Calculated properties

r²SCAN run on V2Pd4Cu3 in C2/m finished: states at the Fermi level per eV per atom of its element (V 3d) = 1.64, states at the Fermi level per eV per atom of its element (Pd 4d) = 0.30, states at the Fermi level per eV per atom of its element (Cu 3d) = 0.15
r²SCAN run on Ba2W2N5 in C2/m finished: unscreened plasma energy of free electrons = 1.65 eV, least unscreened plasma energy over polarisations = 0.20 eV, lowest plasmon = 0.97 eV, interband onset = 0.97 eV, width of clear window above plasmon = 0.00 eV, sunlight absorbed by an opaque piece = 73 %
HSE run on KGdF4 in Pnma finished: calculated least direct gap = 9.49 eV
r²SCAN run on WNi12In3 in P4/mmm finished: electrons per atom (filled shells, In 5p) = 2.5, band centre from the Fermi level (filled shells, In 5p) = -4.11 eV